rutile SnO₂ (P4₂/mnm), substitutional Zn on the Sn site, charge -2, atom: Sn with 6 O at 2.01 to 2.10 Å, 3.1 Å from the defect by r²SCAN => QTAIM atomic charge of Sn in the ground state 2.57 e, change in Sn Bader charge relative to the perfect crystal -0.01 e